Computed values

At the HSE06 hybrid DFT level, CoNi4Al5 in P3m1 (P = 8 GPa) shows a D(E) averaged from about 0.2 eV below to about 0.2 eV above EF of 0.306 states/eV per atom, a spin polarization P close to the Fermi level of -14.24 % and a largest local magnetic moment (spin contribution) of 1.769 μB.

At the MACE-MPA-0 (machine-learned potential) level, Cu2CdSnSeTe3 in P1 shows a formation energy per atom of -0.27 eV atom⁻¹.

According to HSE06 hybrid DFT, ordered Mg0.5Hg0.5S in Pmc21 has a formation energy per atom of -0.88 eV atom⁻¹.

At the PET-OMat-S (machine-learned potential) level, cubic Ba2BiTaO6 (P = 10 GPa) shows a V/N of 15.3 A^3/atom.

At the SevenNet-0 (machine-learned potential) level, YAgSn in P63mc (biaxially strained by +2.4% in the (0001) plane) shows a strain-induced change in total energy of 10.12 meV/atom and an average in-plane stress (tensile positive) of 2.654 GPa.

At the r²SCAN+D3(BJ) level, WTi2S2Se4 in P3m1 (-3% (0001) biaxial strain, out-of-plane dimension fixed) shows a calculated band-gap energy of 0.00 eV.

According to HSE06 hybrid DFT, In2Ti2O7 in C2/m (+1% biaxial strain in the (001) plane) has a calculated smallest valence-to-conduction band gap at the same k-point of 4.797 eV, a strain-induced change in total energy of 1.327 meV/atom and an average in-plane stress (tensile positive) of 2.147 GPa.

At the HSE06 hybrid DFT level, Cd3Mg5S4Se4 in P3m1 shows a calculated smallest valence-to-conduction band gap at the same k-point of 2.357 eV.

According to DFT (PBEsol), KHSe in P21/m (remark: without LO-TO splitting) has a highest phonon wavenumber at q = 0 (without LO–TO splitting) of 2228 1/cm.

According to HSE06 hybrid DFT, Ta2W7 in P-3m1 has a calculated band-gap energy of 0.00 eV.

At the PET-OMat-S (machine-learned potential) level, Be2Zn3Se2Te3 in R3m shows a bulk modulus of 52 GPa.

At the vdW-DF-C09 level, niobium trisulfide (NbS3) in Cmcm shows a D(E) averaged from about 0.2 eV below to about 0.2 eV above EF of 0.262 states/eV per atom.

According to optB88-vdW, Ni5Cu in P-6m2 has a D(E) averaged from about 0.2 eV below to about 0.2 eV above EF of 1.685 states/eV per atom, a spin polarization P close to the Fermi level of -77.10 % and a largest local magnetic moment (spin contribution) of 0.594 μB.

At the TASK level, orthorhombic cadmium diphosphide (P = 1 GPa) shows a directionally averaged hole effective mass (harmonic mean) of 0.543 m_0.

At the DFT (PBEsol) level, YCr3Ni2 in P6/mmm (remark: doubtful) shows a D(E) averaged from about 0.2 eV below to about 0.2 eV above EF of 1.410 states/eV per atom.

According to DFT (PBEsol), NbMo2SiC4 in P3m1 (P3m1 site ordering, fraction of unlike pairs = 40%) has a V/N of 12.3 A^3/atom.